Computed values

| Crystal | Symmetry | System | Theory | Perpendicular strain ε$_{⊥}$ along the (100) normal [%] |
|---|---|---|---|---|
| α-BiB3O6 | C2 | +2.25% biaxial strain in the (100) plane | GGA-PBE | -1.300 |